First-principles data

* Y3Au2In3 in P-62m, #189: r2SCAN mean Bader atomic volume of yttrium 16.1 Å³, mean Bader atomic volume of gold 29.1 Å³, mean Bader atomic volume of indium 29.2 Å³
* Ni9GaAs2 in P4/mmm, #123: r2SCAN mean Bader atomic volume of nickel 10.5 Å³, mean Bader atomic volume of gallium 11.1 Å³, mean Bader atomic volume of arsenic 13.8 Å³